Computed values

| Compound | Theory | Remark | Work of separation [J/m²] |
|---|---|---|---|
| Cr3C2(001)/MgO2H2(0001) interface | r2SCAN+rVV10 | this method failed a lab check: work of separation | 0.512 |